Calculated properties

PBE predicts that GaAlAsSb (space group Pmm2, orthorhombic) has a lowest ω$_{opt}$(Γ) (< 0 if imaginary) of 68.83 cm-1. PBEsol predicts that Mg$_{2}$CdZnS$_{4}$ (space group C2/m, monoclinic) has an avg. NN distance at the S site (6 neighbors) of 2.605 angstrom. PBEsol predicts that chalcopyrite silver gallium selenide (space group I$\bar{4}$2d, tetragonal) (-2.4% (001) biaxial strain) has a total energy per atom referenced to zero strain of 5.223 meV atom⁻¹ and an average in-plane stress (tensile positive) of -1.460 GPa. PBE predicts that Zr2MoN3 (space group Immm) has a density of states within about 0.2 eV of the Fermi energy of 0.424 states/eV per atom. PBE predicts that VCr$_{2}$AlO$_{6}$ (space group R3, rhombohedral) (+2% (0001) biaxial strain) (remark: not the ground state) has a mean atomic volume of 10 Å^3/atom. PBE predicts that CsAu$_{3}$O$_{2}$ (space group P$\bar{3}$m1, trigonal) (remark: doubtful) has an electron effective mass m* of 1.42 mₑ. PW91 gives Sc$_{2}$InGaO$_{6}$ (space group R3, rhombohedral) (+1.5% (0001) biaxial strain) a total energy per atom referenced to zero strain of 5.072 meV atom⁻¹ and an average in-plane stress (tensile positive) of 4.912 GPa. PBE predicts that orthorhombic SmNi2Ge (space group Pnma) has a mean atomic volume of 16 Å^3/atom.